- C on Si's site with added H near the interface of nitrided SiO2 on 4H-SiC(11-20), site 2.3 Å into 4H-SiC from slab interface 1: HSE06 (remark: one site in one model; the passivant doesn't stay bonded at the defect; this method missed its lab check) isotropic C-13 hyperfine coupling of the atom with the most spin (charge state 0) 112.5 MHz
- CH$_2$CH(ads) → C$_2$H$_2$(ads) + H(ads) on C54-TiSi$_2$(131) (Si/Ti termination, a < b < c): rev-vdW-DF2 C-H distance in the transition state (breaking bond) 1.49 Å, magnitude of the transition state's imaginary frequency (rigid slab) 934 cm-1, net Bader charge on the adsorbate in the transition state -1.88 e, zero-point correction to the forward barrier -0.13 eV
- SiHCl$_3$* on Co/Si-terminated CoSi(100) precovered with 20.5 Co*/nm², cell cross-section 1.17 nm^2: rev-vdW-DF2 (remark: this method missed its lab check on clean surfaces; it may split as it lands) adsorption energy (negative if bound) -0.68 eV
- SiF-NH + F⁻ reaction (aq, Si–N cleavage, corner site of the Si$_4$(NH)$_6$ cage model of silicon nitride, other corners bearing H), associative pathway, 3 additional explicit waters, etchant concentration 1 mol/L: ωB97M-V/SMD//B3LYP-D4 (remark: this method missed its lab check) electronic energy of the third intermediate relative to the separated reactants (adduct) -35.1 kJ/mol
- Ce-doped antipolar orthorhombic Pbca Hf$_{0.5}$Zr$_{0.5}$O$_2$ with 12.5% of the cation sites occupied by Ce, film constrained in plane to the (001) net of the polar phase, biaxially strained by 0%, own lowest-energy orientation, alloy modeled by one Hf$_{14}$Zr$_{14}$Ce$_4$O$_{64}$ SQS: r2SCAN+rVV10 mean Bader charge of Ce 2.41 e, mean Bader charge of Hf 2.73 e, mean Bader charge of Zr 2.69 e, mean Bader charge of O -1.34 e
- amorphous mixed oxide of indium, gallium and zinc in the atomic proportions 3:1:1, Zn atom (bonded to 4 O; 1.96 Å from the defect) at an O vacancy with one H 3.9 Å away (charge +1; as H on metal; the missing O was bonded to 1 In and 3 Zn; the metals nearest to the vacant site are Zn at 2.0 Å, Zn at 2.1 Å, Zn at 2.4 Å, In at 2.5 Å and In at 3.0 Å): HSE06 on r2SCAN geometries (remark: such values missed their lab check; a learned potential made the glass) quadrupole coupling C_Q of ⁶⁷Zn 27.7 MHz
- bare w-ZnO(10$\bar{1}$0), B atom (in BCl2; bonded to 2 Cl, and to O of the surface) of reacted BCl3 (split into BCl2 (on O and Zn) and Cl (on Zn)), adsorption density 0.75 nm⁻²: PBEsol ΔSCF on r2SCAN+rVV10 geometries (remark: its lab check passed, but had no case like this; other products may be lower; less sure, as electrons probably drifted into a level that the hole pulls down) core-level B 1s binding energy (from the vacuum level of the adsorbate-free surface, calibrated to one measured line) 198.39 eV
- oxidative addition (OA) saddle point of the gas-phase reaction Ru(CO)$_3$ + GeH$_4$ → RuH(GeH$_3$)(CO)$_3$, step 2 of the 2-step path with 2S+1 = 1: ωB97X-D3(BJ) magnitude of the imaginary frequency 341 cm-1, Ru-H distance (additional bond between the two reactants) 1.84 Å, Ru-H Mayer bond order (additional bond between the two reactants) 0.40, total Hirshfeld charge on the first reactant's atoms -0.04 e